Within r2SCAN+D3(BJ)-ATM, the (10-10) surface of BaRuV2O8 in P-3m1 (9.5 Å film) (remark: doubtful: it includes the strain energy of another functional's geometry) is found to have a surface energy of 1.45 J/m².